Simulation summary

HSE06 run on NaTlTe2 (P-4m2), on the lattice of NaInTe2 finished: computed direct gap E_g,dir = 0.761 eV
MACE-MPA-0 (machine-learned potential) run on Zn3NbMg2 (P4/mmm) (remark: doubtful: it relaxed to a cell whose proportions differ from the given one's by over 8%) finished: lowest optical phonon frequency at Γ (imaginary shown as negative) = 68.00 1/cm
PBEsol run on ordered Cd0.25Hg0.75S0.25Se0.75 (Pm) finished: average volume per atom = 28 Å3/atom
r²SCAN+rVV10 run on defect chalcopyrite Ga2MnS4 finished: magnetic moment per atom = 0.7 μ_B/atom